Computed values

Calculations on Cs3RbSn4Bi4 in Cm, no. 8 with DFT-PBEsol yield an energy relative to the composition-weighted average of CsSnBi and RbSnBi in their P63mc forms of 0.442 meV per atom.

Calculations on CsRbSn2Bi2 in Cm, no. 8 with DFT-r2SCAN yield an energy relative to the composition-weighted average of CsSnBi and RbSnBi in their P63mc forms of 1.952 meV per atom.

With SCAN+rVV10, we obtain for CsRb3Sn4Bi4 in Cm, no. 8 (remark: doubtful: it includes the strain energy of another functional's geometry) an energy relative to the composition-weighted average of CsSnBi and RbSnBi in their P63mc forms of 1.066 meV per atom.